Task: estimate the RPBE//r²SCAN+rVV10 result for the reaction SiH3CH3(g) → SiH3* + CH3* (dissociative adsorption) at the two atoms of one dimer (bare Si and bare Si) on Si(001)-(2×1):H surface, apart from the reacting sites (in-plane supercell area 2.36 nm²) (remark: not checked against measurements).
Answer: adsorption energy before reaction (negative if bound) 0.18 eV and energy of reaction, from isolated reactants to product -1.69 eV